HSE06 hybrid DFT predicts that Co$_{4}$NbPt [F-43m] (biaxial ε$_{∥}$ = +1.5%, (001) plane) has an average DOS within approximately ±0.2 eV of the Fermi level of 0.305 states/eV per atom, a spin polarization near the Fermi level of -53.12 % and a largest atomic spin magnetic moment of 2.101 μB.

r2SCAN meta-GGA gives Co$_{3}$CuTaW [R3m] an average DOS within approximately ±0.2 eV of the Fermi level of 0.917 states/eV per atom, a spin polarization near the Fermi level of -10.15 % and a largest atomic spin magnetic moment of 1.884 μB.

LDA+SOC predicts that Se$_{4}$Ti$_{5}$ [I4/m] (external pressure of 7.5 GPa) has an average DOS within approximately ±0.2 eV of the Fermi level of 0.681 states/eV per atom.

DFT-LDA gives MoN$_{3}$Ti$_{2}$ [Immm] (external pressure of 6 GPa) an average DOS within approximately ±0.2 eV of the Fermi level of 0.436 states/eV per atom.